According to transition-state theory on r²SCAN+rVV10 (no better than guessing on published processes), the initial uptake of bis(ethylcyclopentadienyl)ruthenium after the inhibitor trimethoxy(propyl)silane (100 Pa; a full layer wherever it stays) on adsorbate-free TiN(100) versus a-Si$_{3}$N$_{4}$ with coverages of 4.3 NH$_{2}$ nm⁻² and 4.3 NH nm⁻² (precursor gas at 10 Pa) (remark: this method missed its lab check on sticking probabilities; first steps on ideal surfaces, not a film's selectivity; one patch of a glass that a learned potential made; the slab has a lower form; this approach missed its lab check on selectivity) has a log10 of the uptake rate on TiN(100) over that on Si3N4 (150 °C) of 2.9.